Calculated properties

| Crystal | Symmetry | System | Theory | Remark | Result |
|---|---|---|---|---|---|
| reaction Ni(Me-amd)2* → Ni(CH3NC(CH3)NCH2)(Me-amd)* + H* on Al/Ni-terminated NiAl(110) precovered with 11.0 H per nm² | - | 1.64 nm² cell, Me-amd: N,N'-dimethylacetamidinate | harmonic transition-state theory on optB88-vdW//rev-vdW-DF2 | the same calculation in rev-vdW-DF2 missed its lab check on clean surfaces' barriers; may be too fast, as any rise to the separated fragments isn't counted | log10 of the forward rate constant in s⁻¹ (200 °C) -6.8; log10 of the forward rate constant in s⁻¹ (300 °C) -3.4; log10 of the forward rate constant in s⁻¹ (400 °C) -1.0; log10 of the reaction probability per collision from the gas (300 °C, if the layer doesn't block it) 0.0 |
| bare Ru(0001) | - | band of the Si-H stretch of SiH bonded to three Ru (one mode per cell) at the reacting site after the step SiH3(NiPr2) → SiH3* + NiPr2*, 1.0 nm² cell | rev-vdW-DF2 | not checked against measurements; the product may have lower forms | infrared intensity (per cell, field normal to the surface) 22 km/mol |
| wurtzite ZnO | P63mc | Cu on Zn's site next to N on O's site, charge -1, spin 1/2, about C3v symmetry, nucleus: Cu with 1 N at 1.87 Å and 3 O at 2.04 Å, part of the defect and with the most spin | PBEsol on HSE06 geometries | transition-metal guests' couplings missed their lab check; the orbital term is left out, and may be large | axial ⁶³Cu hyperfine coupling b (A∥ = a + 2b) 201 MHz |
| Ge(100)-(2×1), with one F on each dimer atom | - | etch step (*Ge)GeF3 + HCl(g) → *GeH + GeClF3(g) (HCl breaking the last Ge-Ge back bond; once the site has reacted with 2 F2), 1.28 nm² cell | r2SCAN+rVV10 | not checked against measurements | adsorption energy before reaction (negative if bound) -0.41 eV; reaction energy (from the separated reactants to the separated products, at the best site found) 0.30 eV |
| reaction Ir(MeCp)(cod)* + O* → Ir(MeCp)* + cyclo[CH(O)CH2CH2CHCHCH2CH2CH]* on Ir(100) | - | cod: 1,5-cyclooctadiene | RPBE//rev-vdW-DF2 | the path may rise further; only an estimate, as no saddle converged; further bonds break past the saddle | activation barrier from the separately adsorbed reactants 2.02 eV |
| monoclinic HfO2 | P21/c | Ta on Hf's site next to Zr on Hf's site, charge -1, spin 1, about C1 symmetry, nucleus: Zr with 7 O at 2.06 to 2.29 Å, part of the defect, 3.33 Å from the atom with the most spin | DD-PBE0 on HSE06 geometries | not checked against measurements | quadrupole coupling eQVzz/h of ⁹¹Zr -15.9 MHz |
| β-Si3N4(0001) with 6.0 NH2 and 6.0 NH per nm², after 6.0 exchanges per nm² of NH2 for Cl | - | one impact of a neutral 50 eV Ar atom, incident along the normal, aimed at a point 0.1 Å from the highest Si atom, on a line that passes 1.00 Å from Cl 1.7 Å above the top and 0.10 Å from Si 0.1 Å below the top, slab at 0 K | r2SCAN molecular dynamics | one trajectory, not a mean | greatest depth of the Ar (below the host's highest atom, negative above it) -0.63 Å; closest approach of the projectile to any Cl atom 1.59 Å; closest approach of the projectile to any H atom 1.87 Å; closest approach of the projectile to any N atom 1.92 Å; closest approach of the projectile to any Si atom 1.89 Å; greatest recoil energy of any of the slab's Si atoms 1.42 eV |
| gaseous SbHF | - | name: fluorohydridoantimony | G0W0@ωB97X-D3(BJ)//ωB97X-D3(BJ) | not checked against measurements | binding energy of occupied level 1 (counted from the highest, with levels of like energy grouped) 8.8 eV; binding energy of occupied level 2 (counted from the highest, with levels of like energy grouped) 10.9 eV; binding energy of occupied level 3 (counted from the highest, with levels of like energy grouped) 11.3 eV; binding energy of occupied level 4 (counted from the highest, with levels of like energy grouped) 14.2 eV; binding energy of occupied level 5 (counted from the highest, with levels of like energy grouped) 14.3 eV; binding energy of occupied level 6 (counted from the highest, with levels of like energy grouped) 14.7 eV |